DFT results

DFT (r2SCAN) predicts that SrTiPt (space group P4/nmm) has an imaginary part of the interband dielectric function at 3 eV of 6.3 and an imaginary part of the interband dielectric function at 5 eV of 6.5.
hybrid DFT (HSE06) gives K2Po (space group Fm-3m) a calculated direct band gap of 2.40 eV, a calculated Eg^SOC of 1.71 eV and a calculated minimum vertical band gap in the presence of SOC of 1.76 eV.
r²SCAN+U+rVV10 gives Fr2MnCl5 (space group I4mm) a Curie temp. of 19 K, a molecular-field ordering temperature of 24 K, a Curie-Weiss temperature θCW of 24 K, a width of the magnon spectrum of 6.3 meV, a spin wave stiffness parameter Dsw of 26 meV Å² and an Aex of 0.15 pJ/m.
DFT (r2SCAN) gives BaSrBi2O6 (space group P21) a n(O 2p) per atom summed over filled states of 5.1 and an O 2p-band center vs. VBM (occupied states) of -2.64 eV.
DFT (r2SCAN) gives the 99Ru nuclear gamma resonance (NGR) spectrum of La2Ru2Al (space group Immm) a Ru Mössbauer shift δ (w.r.t. Ru metal) of -0.04 mm/s, an e²qQ for Ru of -1.00 mm/s, a principal component of the electric field gradient at the ruthenium site of -12.9 ×10²¹ V/m² and a ruthenium electric field gradient (EFG) asymmetry parameter of 0.55.
DFT (r2SCAN) predicts that Cs2NaIrF6 (space group R-3m) has a n(Cs 5p) per atom summed over filled states of 5.9, a Cs 5p-band center vs. VBM (occupied states) of -7.66 eV, a n(Ir 5d) per atom summed over filled states of 7.0, an Ir 5d-band center vs. VBM (occupied states) of -1.81 eV, a n(F 2p) per atom summed over filled states of 5.7 and a F 2p-band center vs. VBM (occupied states) of -4.75 eV.
DFT (r2SCAN) gives Sc4Ir2CuZn (space group R-3m) an average Bader volume of Sc of 10.5 Å3, an average Bader volume of Ir of 28.9 Å3, an average Bader volume of Cu of 18.1 Å3 and an average Bader volume of Zn of 18.4 Å3.
DFT (r2SCAN) predicts that MnFe6P4 (space group P-6m2) has an unscreened Drude ħω_p of 3.08 eV, a smallest principal value of unscreened ħω_p of 2.63 eV, a lowest-energy plasmon of 22.17 eV, an opaque-surface solar absorptance α_sol of 44 %, a light transmittance τv of a 10 nm layer of 23 % and a hyperbolic bandwidth of 0.00 eV.
DFT (r2SCAN) predicts that Zr6MnRu5 (space group Immm) has a (ρλ)_max (worst transport axis) of 18.3 ×10⁻¹⁶ Ω m².
As measured, As2Se3 (P21/c) has a refractive index of 2.966 (monoclinic, single crystal, at 632 nm, principal index n2, smaller of two listed). r²SCAN+rVV10 shifted to the HSE06 gap predicts that monoclinic As2Se3 has an index of refraction along b at a wavelength of 589 nm of 3.29, a principal refractive index at 589 nm (7° from a) of 3.50 and a refractive index at 589 nm for light polarized nearly perpendicular to the ab plane of 3.80.
DFT (r2SCAN) predicts that LaBi2RuO8 (space group Cmmm) has a CIELAB lightness of 57, a CIELAB a* of -11, a CIE 1976 b* coordinate of 4 and a C*ab of 12.
r²SCAN+U predicts that BaCuFeCmO5 (space group P4mm) has a cell volume per atom of 13.2 Å^3/atom.
hybrid DFT (HSE06) gives Li2TlReBr8 (space group P-1) a calculated direct band gap of 0.67 eV.
DFT (r2SCAN) predicts that Ba3CdTa2O9 (space group P-3m1) has a bulk modulus of 146 GPa.
DFT (r2SCAN) predicts that Nb14WGe (space group Cmmm) has an imaginary part of the interband dielectric function at 0.5 eV of 138, an imaginary part of the interband dielectric function at 0.75 eV of 71, an imaginary part of the interband dielectric function at 1 eV of 46, an imaginary part of the interband dielectric function at 1.25 eV of 34, an imaginary part of the interband dielectric function at 1.5 eV of 29 and an imaginary part of the interband dielectric function at 2 eV of 23.
r²SCAN+U predicts that TlPuWO6 (space group Imma) has a principal component of the electric field gradient at the thallium site of -9.78 ×10²¹ V/m², a thallium electric field gradient (EFG) asymmetry parameter of 0.28, a principal component of the electric field gradient at the tungsten site of 6.96 ×10²¹ V/m² and a tungsten electric field gradient (EFG) asymmetry parameter of 0.33.